First-principles data

crystal & system & functional & remark & result \\
\hline
(111) face of Si with one Si–H bond per top-layer atom & ordered monolayer of the alkene C8H3F5 (Si-H* + R-CH=CH2 → Si-CH2CH2R*, R = pentafluorophenyl) & rev-vdW-DF2 & not checked against measurements; a small difference, which magnifies errors & incremental reaction energy per added molecule (2.61 → 3.13 nm⁻², negative if exothermic) -2.1 eV; incremental reaction energy per added molecule (3.13 → 3.91 nm⁻², negative if exothermic) -2.3 eV \\
Sn–O bond cleavage in SnF$_{3}$-OSn(OH)$_{3}$ (a cluster model of SnO$_{2}$) by HF$_{2}$⁻ in aqueous solution & 3 additional explicit water molecules, 1 M etchant, pathway in which the metal first binds the incoming group & ωB97M-V/C-PCM//B3LYP-D4 & this method missed its lab check; the metal has fewer neighbors than in many solids, so may react far more easily than its film; the metal may hold too few waters; ωB97M-V's barriers on metals are below measured ones; forms with a further bridge, which can be much lower, were left out & Gibbs free energy of activation ΔG‡ at 25 °C for the greatest climb from the reactants or any previously reached minimum 80.1 kJ mol⁻¹; log10 of the per-bond transition state theory rate in s⁻¹ at 25 °C in 1 M etchant -1.2 \\
otherwise clean GaP(001)(2×4) terminated by heterodimers & reaction C2H5* + H* → C2H6(g) (recombinative desorption) at the two atoms of one dimer (Ga-C2H5 and P-H), 2.36 nm² surface cell & r2SCAN+rVV10 & the surface rearranged as it relaxed & TS bond length of the new C-H bond 1.56 Å; saddle-point distance R(Ga···C) of the bond broken in the reaction 2.18 Å; saddle-point distance R(P···H) of the bond broken in the reaction 1.69 Å; lower bound on the magnitude of the TS imaginary frequency 1143 cm⁻¹ \\
Gd,F-codoped polar orthorhombic Hf$_{0.5}$Zr$_{0.5}$O$_{2}$ (Pca2₁) with Gd on 12.5% of cation sites and F on 6.25% of anion sites & 0 GPa, one Hf$_{14}$Zr$_{14}$Gd$_{4}$O$_{60}$F$_{4}$ quasirandom supercell, lowest of the unconstrained ferroelectric switching paths found, 32 formula units & PBEsol & not checked against measurements; may be too low & ferroelectric switching energy barrier 42.6 meV per formula unit \\